DFT results

At the r2SCAN level, tetragonal Ca<sub>2</sub>AgAu<sub>2</sub> (P4/mbm) shows a perceptual lightness L* of 86, an a* of -4, a CIELAB b* of 11 and a chroma (C*<sub>ab</sub>) of 12.
At the r2SCAN+rVV10 level, tetragonal RbAl(NH<sub>2</sub>)<sub>4</sub> (P4/n) shows an in-plane (ab) hole effective mass of 10 m_0 and a hole mass parallel to the c-axis of 1.9 m_0.
According to r2SCAN, orthorhombic Sc<sub>6</sub>Ag<sub>5</sub>Bi (Immm) (remark: metallic, and in good metals electrons carry most of the heat) has a B/G of 2.93, a v<sub>l</sub> of 4.22 km/s, a shear wave velocity of 2.04 km/s, a mean sound velocity v<sub>m</sub> of 2.29 km/s, a Debye temp. of 248 K and a theoretical minimum κ<sub>L</sub> of 0.61 W/(m K).
At the r2SCAN level, cubic Cd<sub>3</sub>In (Pm-3m) shows a 4d-projected local density of states at the Fermi level per eV per cadmium atom of 0.007, a 5s-projected local density of states at the Fermi level per eV per indium atom of 0.066 and a 5p-projected local density of states at the Fermi level per eV per indium atom of 0.44.
At the r2SCAN+rVV10 level, triclinic C<sub>16</sub>H<sub>22</sub>STi (P-1) shows a nearest-neighbour C–H distance of 1.08 Å, a d<sub>NN</sub>(C–C) of 1.39 Å, a nearest-neighbour C–S distance of 1.79 Å and a nearest-neighbour Ti–C distance of 2.09 Å.
At the r2SCAN+rVV10 level, Rb2CuCl7 (I4/mmm) shows an electron effective mass in the ab plane of 0.36 m_0.
According to r2SCAN, BaCoN3 (Cmcm) has a magnitude of the Co quadrupole coupling constant of 20.8 MHz and a highest-frequency Co NQR line of 4.45 MHz.
According to r2SCAN, orthorhombic Cu<sub>2</sub>Au (Cmcm) has a second-order elastic constant C<sub>11</sub> of 178 GPa, a second-order elastic constant C<sub>12</sub> of 143 GPa, a second-order elastic constant C<sub>13</sub> of 150 GPa, a second-order elastic constant C<sub>22</sub> of 199 GPa, a second-order elastic constant C<sub>23</sub> of 135 GPa and a second-order elastic constant C<sub>33</sub> of 202 GPa.
According to r2SCAN, tetragonal FeAu<sub>3</sub> (P4/mmm) has a density of states at the Fermi level with spin-orbit coupling of 0.48 per eV per atom.
At the r2SCAN with spin–orbit coupling level, tetragonal SrAu<sub>2</sub>O<sub>4</sub> (I4<sub>1</sub>/a) shows a VB spin splitting of 0.00 meV, a valence-band spin-splitting constant of 0.00 eV Å, a conduction-electron spin splitting of 0.00 meV and a conduction-band spin-splitting coefficient α of 0.00 eV Å.
According to r2SCAN+rVV10, CoVTe4 (Pmn21) has a number of electrons in occupied 3d states per Co atom of 8.0, a normalized first moment of the occupied Co 3d projected density of states about E<sub>F</sub> of -1.87 eV, a number of electrons in occupied 3d states per V atom of 3.9, a normalized first moment of the occupied V 3d projected density of states about E<sub>F</sub> of -1.70 eV, a number of electrons in occupied 5s states per Te atom of 1.9 and a normalized first moment of the occupied Te 5s projected density of states about E<sub>F</sub> of -11.36 eV.
At the r2SCAN+U+rVV10 level, HgMn2SnCl8 (P2/m) shows a ΔE<sub>f</sub> of -1.24 eV/atom.
According to r2SCAN+rVV10, monoclinic Ba<sub>2</sub>AuP<sub>2</sub> (C2/m) has a d<sub>NN</sub>(P–P) of 2.27 Å, a nearest-neighbour Au–P distance of 2.51 Å and a nearest-neighbour Ba–P distance of 3.25 Å.
At the r2SCAN+rVV10 shifted to the HSE06 gap level, monoclinic C<sub>12</sub>H<sub>12</sub>N<sub>4</sub> (P2<sub>1</sub>/c) shows a long-wavelength refractive index of 1.79, an ε<sub>∞</sub> of 3.21, an index of refraction at 589 nm of 1.84, a birefringence in the long-wavelength limit of 0.192, a birefringence value (Δn) at λ = 589 nm of 0.210 and a constringence of 23.
At the r2SCAN level, tetragonal CaPd<sub>2</sub>GaSi (P4/nmm) shows a spectral extent of optical hyperbolicity of 0.00 eV and a mean imaginary dielectric constant ε₂ due to interband transitions at wavelengths of 800 to 2500 nm of 36.
At the r2SCAN level, hexagonal Ca<sub>2</sub>AgZn<sub>2</sub>P<sub>3</sub> (P6<sub>3</sub>/mmc) shows a 3d-projected local density of states at the Fermi level per eV per calcium atom of 0.017, a 4d-projected local density of states at the Fermi level per eV per silver atom of 0.025, a 3d-projected local density of states at the Fermi level per eV per zinc atom of 0.00 and a 3p-projected local density of states at the Fermi level per eV per phosphorus atom of 0.033.